Simulation summary

Li₃TaSe₃S (Cm, #8) by HSEsol → lowest optical phonon at the zone centre (negative if imaginary) 57.39 cm⁻¹